DFT results

Formula; Symmetry; System; Method; Remark; Lowest charge state that is stable [e]
polar orthorhombic ZrO₂; -; Cu_{Zr}; DD-RSH-CAM; "a further charge may be stable; this method missed its lab check"; -3
2H-WSe₂; -; Sr_{W}; DD-RSH-CAM; "a further charge may be stable; a charge may not be stable"; -2
wurtzite CdSe; P63mc; interstitial Si; DD-RSH-CAM; "a lower state may be missing; a further charge may be stable; this method missed its lab check"; 0.00
cassiterite (SnO₂); -; P_{O}; r²SCAN with HSE06 band edges; "a further charge may be stable; this method missed its lab check"; 0.00
Si; -; H_{Si}; DD-RSH-CAM; "a charge may not be stable; this method missed its lab check"; -2
zinc blende Ge₀.₅Si₀.₅; -; Ta_{Ge}; HSE06; -; -1
diamond-cubic Ge; Fd-3m; F on Ge's site; r²SCAN with HSE06 band edges; "a charge may not be stable; a further charge may be stable; this method missed its lab check"; -3
cubic diamond (C); -; Ptᵢ; HSE06; "a lower state may be missing; a charge may not be stable; this method missed its lab check"; -2
ordered Hf₀.₅Zr₀.₅O₂; P2₁, No. 4; C_{Hf}, atomically ordered alloy; HSE06; a further charge may be stable; -4
2H-MoSe₂; -; Taᵢ; HSE06; "a lower state may be missing; this method missed its lab check"; -1
o-HfO₂; Pca2₁, No. 29; Cuᵢ; DD-RSH-CAM; "a lower state may be missing; the carriers may be the host's own; a further charge may be stable; this method missed its lab check"; -1
α-Al₂O₃; -; Niᵢ; r²SCAN with HSE06 band edges; a lower state may be missing; -2
LiNbO3-type LiTaO₃; -; Cu_{Li}; r²SCAN with HSE06 band edges; "a further charge may be stable; this method missed its lab check"; 0.00
FeSi-type RuSi; -; S_{Si}; DD-RSH-CAM; "a further charge may be stable; this method missed its lab check"; 0.00
anatase TiO₂; -; Sn_{Ti}; HSE06; -; 0.00
2H-MoS₂; P6₃/mmc, No. 194; Wᵢ; r²SCAN+rVV10 with HSE06 band edges; "a lower state may be missing; a charge may not be stable; a further charge may be stable"; -2
CaF2; Fm-3m; Ge on Ca's site; r²SCAN with HSE06 band edges; "a charge may not be stable; a further charge may be stable"; -4
cubic Y₂O₃; -; Se_{O}; r²SCAN with HSE06 band edges; a further charge may be stable; 0.00
β-Ga₂O₃; -; Mg_{Ga}, 4i Wyckoff site, 6 O neighbours, mean distance 2.00 Å; HSE06; "a lower state may be missing; a further charge may be stable; not checked against measurements"; -1
ScAl7N8; Cm; Ag on Sc's site, an ordered alloy; r²SCAN with HSE06 band edges; -; -2
α-Si₃N₄; -; Cr_{Si}, 6c site, 4-fold coordinated by nitrogen, average site–N distance 1.74 Å; HSE06; "a lower state may be missing; this method missed its lab check"; -2
alpha-SnO; P4/nmm; Nb on Sn's site; r²SCAN+rVV10 with HSE06 band edges; this method missed its lab check; 0.00
1T-HfS₂; -; Siᵢ; r²SCAN+rVV10 with HSE06 band edges; "a lower state may be missing; a further charge may be stable"; 1
BN; F4̄3m, No. 216; Siᵢ; HSE06; "a lower state may be missing; the guest may have taken a host atom's site; this method missed its lab check"; 0.00
α-GeTe; -; Ta_{Ge}; r²SCAN+rVV10 with HSE06 band edges; "a further charge may be stable; this method missed its lab check"; -1
quartz-type GeO₂; -; Asᵢ; HSE06; "a lower state may be missing; this method missed its lab check"; -1
macedonite (PbTiO₃); -; Sb_{Pb}; r²SCAN with HSE06 band edges; "a further charge may be stable; this method missed its lab check"; 0.00
InSb; -; Cu_{In}; r²SCAN+rVV10 with HSE06 band edges; "a charge may not be stable; a further charge may be stable; this method missed its lab check"; -2
ZnTe; -; Cuᵢ; r²SCAN+rVV10 with HSE06 band edges; "a lower state may be missing; the guest may have taken a host atom's site; a further charge may be stable"; -1
c-In₂O₃; -; Al_{In}, substitutional site 8a, coordination number 6 with O ligands, mean bond length at the site 2.18 Å; DD-RSH-CAM; a further charge may be stable; 0.00
GaN; -; Ruᵢ; DD-RSH-CAM; "a lower state may be missing; a charge may not be stable; this method missed its lab check"; -1
α-AlF₃; R3̄c, No. 167; Coᵢ; r²SCAN with HSE06 band edges; a lower state may be missing; -2